PBEsol on HSE06 geometries predicts that Mo replacing Hf in monoclinic HfO2 (P21/c) (charge -3, spin 1/2, about C1 symmetry, nucleus: Mo with 5 O at 2.04 to 2.27 Å and 1 Hf at 2.74 Å, part of the defect and with the most spin) (remark: transition-metal guests' couplings missed their lab check; this charge is never the stable one; the orbital term is left out, and may be large) has an isotropic ⁹⁵Mo hyperfine coupling a of 61.5 MHz and an axial ⁹⁵Mo hyperfine coupling b (A∥ = a + 2b) of 24.7 MHz.